Q: What does r2SCAN give for cubic CaRh2O4 in Fd-3m, no. 227 (at 300 kelvin)?
A: The frequency below which phonons contribute 50% of κL is 74 cm⁻¹ and the frequency below which phonons contribute 90% of κL is 202 cm⁻¹.